- InSbS4 (space group P2/m): optPBE-vdW theoretical smallest valence-to-conduction band gap at the same k-point 0.544 eV
- CoSb2-type iridium dinitride, uniaxial ε_[010] = +2.4%, ε⊥ = 0: GLLB-SC theoretical smallest valence-to-conduction band gap at the same k-point 1.304 eV
- 1T-hafnium disulphide (space group P-3m1, #164): PBE0 theoretical smallest valence-to-conduction band gap at the same k-point 3.598 eV
- AsCu₂PPt₂S₄ (space group Cm, #8): HISS+SOC (remark: doubtful) theoretical smallest valence-to-conduction band gap at the same k-point 1.760 eV